Computed values

TmPt7 [#225] by r²SCAN → ΔEf -0.57 eV per atom
Eu2Zn2As3 [#12] by r²SCAN+rVV10 → bulk elastic modulus 62 GPa
GaHf3N2(10-10) surface [#194] by RPBE → Ead of N using RPBE -1.45 eV
clinohedrite (CaZnSiO4·H2O) by GGA-PBEsol → mass density 3.38 g/cm³, energy above the lowest-energy combination of other phases -4 meV per atom; vs experiment: density = 3.33 g/cm³ (clinohedrite, specific gravity of mineral)
orthorhombic Sc2Mo3O12 by r²SCAN, harmonic → lowest Γ-point optical phonon frequency (r2SCAN, negative if imaginary) 26 cm-1, max. phonon frequency at q = 0 (r2SCAN, without NAC) 1007 cm-1, ω_min at cell-doubling q-points (r2SCAN, negative if imaginary) 18 cm-1, largest imaginary phonon frequency (r2SCAN, given as negative, 0 if none) 0 cm-1, upper limit of the r2SCAN phonon spectrum 1008 cm-1, average phonon frequency (r2SCAN) 385 cm-1
TiMn2Al5 [#139] by r²SCAN → mass density 4.18 g/cm³, energy above the lowest-energy combination of other phases -7 meV per atom, E_coh 4.03 eV per atom, Fermi-level density of states 0.28 per eV per atom
W3NiB3(130) surface [#63] by r²SCAN (remark: on (130), S next to W, H to B and W) → DFT-r2SCAN energy of side-by-side H2S dissociation products -2.66 eV
Mg4TeSe2S [#115] by r²SCAN+rVV10 → bulk elastic modulus 49 GPa
HfZr2O(210) surface [#52] by r²SCAN (remark: on (210)) → activation barrier Ea for dissociative adsorption of N2(g) calculated with the r2SCAN functional 0.00 eV
La2Ir2In [#15] by r²SCAN → bulk elastic modulus 93 GPa
ScNb2O6(11-1) surface [#14] by r²SCAN → specific surface energy 0.73 J m-2
TaW3(211) surface [#225] by r²SCAN → specific surface energy 3.67 J m-2
Fe3Zn4 [#176] by r²SCAN → magnetic moment per atom 1.11 μ_B/atom
Mg2AsN3 [#36] by HSE06 with spin-orbit coupling where it matters, over all directions → electron effective mass m* 0.30 mₑ
TaWSi4 [#123] by r²SCAN → ΔEf -0.35 eV per atom
MnSiF6 [#148] by r²SCAN+U → shear modulus μ 29 GPa, modulus of elasticity in tension 63 GPa
La2MgSi2(110) surface [#127] by r²SCAN (remark: on (110), nearest to Mg and Si) → DFT-r2SCAN energy of side-by-side CO2 dissociation products -4.37 eV
YCuTe2 [#10] by r²SCAN+rVV10, without spin-orbit coupling, averaged at 300 K, over all directions → avg. mh* 0.43 mₑ
Cd2Zn2TeSe3 [#5] by r²SCAN → shear modulus μ 21 GPa, modulus of elasticity in tension 55 GPa
Zr12AgAl3 [P4/mmm] by r²SCAN → ΔEf -0.23 eV per atom
NdTm3S6 [#11] by HSE (remark: 4f levels left out) → calculated minimum direct band gap 1.79 eV, calculated band gap with SOC 1.77 eV
Nb2Mo(105) surface [#139] by r²SCAN → specific surface energy 2.65 J m-2
HfZr5N5 [#12], Ni in an interstitial position (Ni_i) by r²SCAN → Eb of one added Ni atom -1.19 eV, volume occupied by a single inserted Ni atom 9.8 Å³, difference in total cell magnetic moment (with minus without one interstitial Ni atom) 0.00 Bohr magnetons
alpha-AgSbS2 [#15] by DD-r²SCANH with spin-orbit coupling → calculated energy band gap 2.21 eV; vs experiment: band gap = 1.7 eV (miargyrite)
ZnInON [Pca21] by r²SCAN+rVV10 → mass density 6.43 g/cm³, energy above the lowest-energy combination of other phases 32 meV per atom, E_coh 3.85 eV per atom
BaOsGa3(110) surface [#221] by GGA-PBEsol → specific surface energy 1.27 J m-2
VSe2I2(11-1) surface [#12] by r²SCAN+D4 → specific surface energy 0.16 J m-2
L12 Zr3Al by RPBE → Ead of H using RPBE -0.90 eV, RPBE Ead(OH) -1.94 eV, E_ads(H) − E_ads(OH) (RPBE) 1.03 eV
Ta3Mo3N4 [#99] by r²SCAN → elongation of the equilibrium crystal shape 1, equilibrium crystal shape (ECS) flatness 1.7, area fraction of the dominant facet family in the Wulff shape 45 %, mean specific surface energy of the Wulff polyhedron 1.98 J m-2, energy of formation of a 5 nm nanocrystal -0.654 eV per atom, sphericity of the equilibrium crystal shape 0.83
VOCl [#59] by r²SCAN+rVV10 → E_exf 14.9 meV Å⁻²
GdYAl4 [F-43m] by r²SCAN → cell volume per atom 20.3 Å3/atom
Cu4SnP10(10-17) surface [#160] by r²SCAN (remark: perhaps lowered by a distortion) → specific surface energy 0.85 J m-2